crystal, space group, theory, theoretical band gap with spin-orbit coupling [eV]
CuNb2Te4, Pm, r²SCAN, 0.00
ordered SnSe₀.₈S₀.₂, "I4/mmm, No. 139", HSE06, 0.18
intermetallic La₄YBi₅, "I4/m, No. 87", HSE06, 0.00
Ca2Pt2Al3Sn, Cm, r²SCAN, 0.00
intermetallic Ta₂RhAu, "I4/mmm, No. 139", r²SCAN, 0.00
strontium ruthenium platinum germanide Sr₂RuPt₃Ge₄, "P-4m2, No. 115", r²SCAN, 0.00
intermetallic Mg₄In₇Sn, "P-1, No. 2", r²SCAN, 0.00
YPt7Si2, I4/mmm, r²SCAN, 0.00
lithium manganese neptunium selenide Li₃Mn₂NpSe₆, "C2/m, No. 12", r²SCAN, 0.00
ScPt5P, P4/mmm, HSE06, 0.00
AgAuIn₃PdY₃, "P-6, No. 174", r²SCAN, 0.00
intermetallic LaPtZn₃, "Cmcm, No. 63", r²SCAN, 0.00